{"formula": "organosilicate glass (SiCOH) in porous form (methyl:Si = 2:3, cell formula Si27C18O45H54)", "case": "reaction Si-O + HF → Si-F + H-O of one molecule with one Si-O bond, at one 1.63 Å bond selected for a low product energy, attacked Si coordinated by 3 O and 1 C, leaving O by 2 Si, Si–O–Si angle 138°", "xc": "r2SCAN+rVV10", "remark": "barely checked against measurements; the glass is a bond-switching model; probably about 0.2 eV too low, to judge by coupled cluster on molecules; the highest of 2 saddles", "saddle-point energy (isolated molecule + pristine glass taken as zero) [eV]": 0.82, "E_act with respect to the molecule's most favorable state next to the bond [eV]": 1.20}
{"formula": "amorphous Si3N4 surface with 4.3 NH2 nm⁻² and 4.3 NH nm⁻²", "case": "reaction N-H* + Mo(NtBu)2(NMe2)2 → N-Mo(NtBu)2(NMe2)* + HNMe2 (Mo(NtBu)2(NMe2)2 = bis(tert-butylimido)bis(dimethylamido)molybdenum), 2.33 nm² supercell", "xc": "HSE06-D3(BJ)//r2SCAN+rVV10", "remark": "r2SCAN+rVV10 missed its lab check on barriers; its edge-sharing tetrahedra may be unusually reactive; one patch of a glass that a learned potential made; the slab has a lower form", "ΔE‡ (from the adsorbed state) [eV]": 0.72, "energy of the transition state with respect to the separated reactants [eV]": -0.50}
{"formula": "amorphous In-Ga-Zn-O (In:Ga:Zn = 4:2:3)", "case": "Ga atom (bonded to 5 O; to 4 O without the defect; 3.52 Å from the defect) at an O vacancy holding two H (charge +2; as one H on metal and a hydroxyl; the missing O was bonded to 4 In; nearest metals In at 2.1 Å, In at 2.3 Å, In at 2.6 Å, In at 2.6 Å and In at 3.3 Å)", "xc": "LAK on r2SCAN geometries", "remark": "such values missed their lab check; a learned potential made the glass", "⁷¹Ga QCC (C_Q) [MHz]": -22.5}
{"formula": "bond cleavage in gaseous SiHF2⁻ yielding SiF2⁻ and a neutral H atom", "xc": "ωB97M-V//ωB97X-D3(BJ)", "remark": "not checked against measurements", "dissociation energy (T = 0 K) [eV]": 3.18}
{"formula": "cubic nickel monoaluminide", "sg": "Pm-3m", "case": "oxygen atoms inserted at random interstitial positions, c = 6.1/100 per lattice site", "xc": "PBEsol", "remark": "not fully relaxed", "mass per unit volume [g cm⁻³]": 5.87, "relative volume difference from the pristine crystal with the same number of sites (uncertain by 0.5 percentage points or more) [%]": 6.0}
{"formula": "CO2_ads → CO_ads + O_ads on aluminum-terminated theta-phase CuAl2(001)", "xc": "rev-vdW-DF2", "remark": "not checked against measurements", "energy of reaction with all species adsorbed separately [eV]": -0.73}
{"formula": "polar orthorhombic (Pca21) Hf0.5Zr0.5O2 with Ni on 6.25% of the cation sites and compensating vacancies on 3.12% of the O sites", "case": "zero stress, one Hf15Zr15Ni2O62 SQS supercell, coherent switching path through the t-phase", "xc": "HSE06 on r2SCAN+rVV10 geometries", "remark": "not checked against measurements; the tetragonal structure is distorted", "ΔE_sw (switching barrier) [meV per formula unit]": 42.2}
{"formula": "Na–Pd pair (neutral atoms, isolated)", "case": "lowest electronic state found, relative to the separated-atom limit", "xc": "scalar-relativistic CCSD(T)", "remark": "not checked against measurements", "potential energy of interaction with the atoms 0.2 Å apart [eV]": 9336.0, "potential energy of interaction with the atoms 0.25 Å apart [eV]": 5733.6, "potential energy of interaction with the atoms 0.3 Å apart [eV]": 3747.5, "potential energy of interaction with the atoms 0.35 Å apart [eV]": 2591.5, "potential energy of interaction with the atoms 0.4 Å apart [eV]": 1865.6, "potential energy of interaction with the atoms 0.45 Å apart [eV]": 1354.5}
{"formula": "an N vacancy near the interface of Si4O5N2 on Si(001)", "case": "4.1 Å into the amorphous Si4O5N2 from interface 1, at a site bonded to 3 Si", "xc": "HISS", "remark": "one site in one model; the defect moves or rebonds away from this site; includes a wider rearrangement of the stack; the same calculation in HSE06 missed its lab check", "effective correlation energy U for defect charge q = 0 [eV]": -0.10}
{"formula": "amorphous In-Zn oxide (In:Zn = 1:1)", "case": "O atom (bonded to 1 In and 3 Zn; 3.96 Å from the defect) at an O vacancy holding one H (charge -1; as H on metal; the missing O was bonded to 2 In and 1 Zn; nearest metals In at 1.9 Å, Zn at 2.1 Å, In at 2.2 Å, In at 3.2 Å and Zn at 3.6 Å)", "xc": "LAK on r2SCAN geometries", "remark": "such values missed their lab check; a learned potential made the glass; the structure isn't a minimum in HSE06; it may ionize in a larger cell; metals trap two of the electrons, and in HSE06 such forms are almost never as stable as charge +1", "oxygen-17 quadrupolar coupling C_Q [MHz]": -1.64}
{"formula": "cubic YCu4In", "sg": "F-43m", "case": "r2SCAN lattice parameters and atomic positions", "xc": "r2SCAN", "remark": "its Fermi surface is small, so slight doping could change this greatly", "ρ₀ × λ, isotropic constant electron mean free path [×10⁻¹⁶ Ω m²]": 256}
{"formula": "AuAl", "sg": "P21/m", "case": "jump of one host Au atom into a neighboring Au vacancy, 3.1 Å jump with fractional vector -0.12, 0, -0.48, from the 2e Au site whose nearest neighbor is Al at 2.61 Å to the 2e Au site whose nearest neighbor is Al at 2.59 Å, cell with β = 92°", "xc": "r2SCAN", "remark": "not checked against measurements", "forward hop barrier [eV]": 1.30, "backward hop barrier [eV]": 1.19}
{"formula": "magnesium oxide", "case": "Pt_Mg", "xc": "DD-RSH-CAM", "remark": "spin-orbit coupling matters here, and is left out; less sure for a partly filled d or f shell; the host's gap may be too wide", "double donor level (2+/1+) above E_v [eV]": 3.86, "double donor level (2+/1+) below E_c [eV]": 4.67, "donor level (1+/0) above E_v [eV]": 4.36, "donor level (1+/0) below E_c [eV]": 4.17, "acceptor level (0/1-) above E_v [eV]": 6.23, "acceptor level (0/1-) below E_c [eV]": 2.29}
{"formula": "gas-phase dissociative electron attachment e⁻ + SnMe3(O2CH) → SnMe3 + O2CH⁻", "xc": "r2SCAN-D4//ωB97X-D3(BJ)", "remark": "not checked against measurements", "thermochemical onset at 0 K [eV]": 0.73}
{"formula": "GB diffusion of Au in the Σ5 (310)[001] symmetric tilt GB of fcc Cu", "xc": "r2SCAN", "remark": "this method missed its lab check", "diffusion activation energy along [001], including any defect formation [eV]": 1.45, "diffusion activation energy along [1-30], including any defect formation [eV]": 1.61, "activation energy in the easiest direction minus the bulk value [eV]": -0.34, "effective boundary activation energy with segregation, Q_gb + E_seg, minus the bulk activation energy (lowest-Q direction) [eV]": -1.02}
{"formula": "initially clean wurtzite ZnO (10-10) with 3.0 O per nm² replaced by F at 2 F per O", "case": "reaction O(surface) + 2 HF(g) → 2 F(surface) + H2O(g), 1.34 nm² surface cell", "xc": "HSE06//r2SCAN+rVV10", "remark": "not checked against measurements", "mean reaction energy between zero coverage and this coverage [eV]": -1.56, "incremental reaction energy, averaged from 1.5 per nm² up to this coverage [eV]": -1.51}
{"formula": "polar dissociation of an isolated SbHF molecule to SbF⁺ and H⁻ by electron impact", "xc": "CCSD(T)//ωB97X-D3(BJ)", "remark": "not checked against measurements", "thermochemical onset at 0 K [eV]": 10.40}
{"formula": "F on O's site in amorphous In-Ga-Zn oxide (In:Ga:Zn = 2:1:1)", "case": "Fermi level at the conduction band minimum, against ½F2 and ½O2", "xc": "DD-PBE0", "remark": "a learned potential made the glass; not checked against measurements; some sites trap no further electrons", "standard deviation of the formation energy over sites, charge state +1 [eV]": 0.40}
{"formula": "Ga2O3 (amorphous)", "case": "Ga atom (bonded to 5 O; 3.92 Å from the defect) at interstitial H (charge -1; as a hydroxyl; nearest metals Ga at 2.4 Å, Ga at 2.5 Å, Ga at 2.5 Å, Ga at 2.6 Å and Ga at 2.9 Å)", "xc": "LAK on r2SCAN geometries", "remark": "such values missed their lab check; a learned potential made the glass; metals trap two of the electrons, and in HSE06 such forms are almost never as stable as charge +1; the sign means little, as η is near 1", "⁷¹Ga QCC (C_Q) [MHz]": -14.3}
{"formula": "Rh(C2H4)2 adsorbed on the Rh (111) facet", "xc": "rev-vdW-DF2", "net atoms-in-molecules (AIM) charge of the adsorbate [e]": 0.05, "ΔΦ_ads at an area of 1.01 nm² per adsorbate [eV]": -0.85, "highest harmonic wavenumber of the adsorbate [cm^-1]": 3101}
{"formula": "V_GaH_2 near the interface of amorphous Al2O3 on amorphous InGa3Zn2O8", "case": "distance from interface 1 into the amorphous InGa3Zn2O8: 2.2 Å", "xc": "HSE06", "remark": "one site in one model; a metastable level; the glass itself may hold the carrier; this method missed its lab check", "thermodynamic charge-state transition energy (0/-1) measured from the valence band top of amorphous InGa3Zn2O8 [eV]": 0.28}
{"formula": "volume self-diffusion in aluminum", "xc": "PBEsol", "remark": "the same calculation in r2SCAN missed its lab check", "activation energy for diffusion (including any defect formation energy) [eV]": 1.39}
{"formula": "In2O3 (amorphous)", "case": "13 O atoms (those within 4 Å of the defect) at interstitial H (charge -1; as H on metal; nearest metals In at 1.9 Å, In at 1.9 Å, In at 2.7 Å, In at 2.7 Å and In at 3.4 Å)", "xc": "r2SCAN", "remark": "not checked against measurements; a learned potential made the glass; usually not the lowest form at this charge; includes a lasting rearrangement of the glass; without the cell's charged background, about 0.2 eV higher per unit of positive charge", "average initial-state O 1s BE shift vs. the same atoms in the defect-free cell [eV]": 0.02}
{"formula": "gaseous ZrCp2Cl⁻", "case": "singlet, anion of: chlorobis(cyclopentadienyl)zirconium", "xc": "r2SCAN-D4//ωB97X-D3(BJ)", "remark": "a ground state's spin is unsure", "singlet–triplet electronic energy gap (E_T − E_S) [eV]": -0.03}
{"formula": "InGaZnO4 (amorphous)", "case": "O atom (bonded to 2 In and 2 Zn; 3.33 Å from the defect) at an O vacancy (charge 0; the missing O was bonded to 1 In, 1 Ga and 1 Zn; nearest metals In at 1.6 Å, Ga at 1.7 Å, Zn at 2.2 Å, Zn at 3.0 Å and Ga at 3.6 Å)", "xc": "LAK on r2SCAN geometries", "remark": "such values missed their lab check; a learned potential made the glass", "oxygen-17 quadrupolar coupling C_Q [MHz]": 1.82}
{"formula": "bare α-Al2O3(0001)", "xc": "HSE06//r2SCAN+rVV10", "remark": "a thin slab's edges, which may be those of its other face", "valence-band maximum (VBM) referenced to the vacuum level [eV]": -7.37}
{"formula": "gas-phase dissociation ZnCl(hfac) → ZnCl + hfac", "case": "hfac: hexafluoroacetylacetonato", "xc": "r2SCAN-D4//ωB97X-D3(BJ)", "remark": "not checked against measurements", "bond cleavage energy at 0 K [eV]": 4.20}
{"formula": "ligand dissociation MoO(acac)* → acac* + MoO* on the (111) facet of Mo", "case": "acac: acetylacetonate", "xc": "harmonic transition-state theory on RPBE//rev-vdW-DF2", "remark": "only an estimate, as no saddle converged", "log10(k_f/s⁻¹) at 200 °C": 5.9, "log10(k_f/s⁻¹) at 300 °C": 7.2, "log10(k_f/s⁻¹) at 400 °C": 8.2, "common logarithm of the rate constant of the back reaction in s⁻¹ per site, at 300 °C and unit coverages": 4.7}
{"formula": "interstitial F in amorphous In-Ga oxide (In:Ga = 1:2)", "case": "charge -1, as a fluoride ion, with F bonded to Ga at 1.87 Å, Ga at 2.00 Å", "xc": "r2SCAN", "remark": "a learned potential made the glass", "harmonic frequency of the defect's highest localized mode with the host clamped [cm^-1]": 485, "Bader effective charge of that F [e]": -0.80}
{"formula": "hexagonal Zr4Al3", "sg": "P6/mmm", "case": "Zr excess of 0.2 at.%", "xc": "PBEsol + transition-state theory with r2SCAN vibrations", "remark": "the same calculation in r2SCAN missed its lab check on diffusion in compounds; leaves out a mechanism that could be faster; a lower path may exist", "activation energy for net-transport (non-tracer) diffusion of Zr along the c axis at 300 °C [eV]": 3.12, "log₁₀(D_c / cm² s⁻¹) for net Zr transport at 100 °C (non-tracer)": -42.2, "log₁₀(D_c / cm² s⁻¹) for net Zr transport at 300 °C (non-tracer)": -27.5, "log₁₀(D_c / cm² s⁻¹) for net Zr transport at 400 °C (non-tracer)": -23.4}
{"formula": "amorphous In-Ga-Zn-O (In:Ga:Zn = 3:1:1)", "case": "O atom (neighbours Zn at 1.94 Å (which has 4 O), In at 2.01 Å (5 O), In at 2.10 Å (6 O), Zn at 2.19 Å (4 O); 2.2 Å from the defect) at an O vacancy (charge +2; the missing O was bonded to 2 In, 1 Ga and 1 Zn; nearest metals Zn at 2.1 Å, In at 2.4 Å, Ga at 2.5 Å, In at 2.7 Å and Zn at 3.3 Å)", "xc": "LAK on r2SCAN geometries", "remark": "such values missed their lab check; a learned potential made the glass; includes a lasting rearrangement of the glass", "oxygen-17 quadrupolar coupling C_Q [MHz]": 2.60, "quadrupole asymmetry parameter η": 0.21}
{"formula": "polar o-phase (Pca21) ZrO2 (001) film with 6 layers of metal ions and vacuum on both sides", "case": "biaxially strained by +1.5%, bare surfaces, polar axis [001], surface polarity assigned as cut", "xc": "r2SCAN+rVV10", "remark": "not checked against measurements", "excess energy of the equally strained parent bulk over the zero-strain bulk monoclinic polymorph (P21/c) [meV per cation]": 55.2}